Calculations on a surface Ru atom (bonded to 6 Al and 4 Ru, and to Cl of the adsorbate; level with the adsorbate-free surface's top heavy atom; one of 2 alike) beside reacted SiMe2Cl2 (split into C2H6Si (on Ru) and 2 × Cl (on Al and Ru)) on clean RuAl(110) (areal coverage of 1.00 per square nanometer) with PBEsol ΔSCF on r2SCAN+rVV10 geometries (remark: its lab check passed, but had no case like this; other products may be lower) yield a Ru 3d5/2 chemical shift referenced to the substrate's own Ru 3d5/2 line of -0.08 eV.